Calculated properties

ωB97M-V/SMD//B3LYP-D4 gives the fourth intermediate in the aqueous cleavage of the Si-Ge bond of SiF3-Ge(SiH3)3 (a cluster model of SiGe) by F⁻ (3 further explicit waters, etchant at 1 mol/L, associative path; at this point: with the bond broken and a new group on the center) an IAO net charge q(Si) of the central atom of 2.06 e, an IAO charge on the leaving Ge of -0.59 e and a WBI(Si–O, new bond) of 0.67.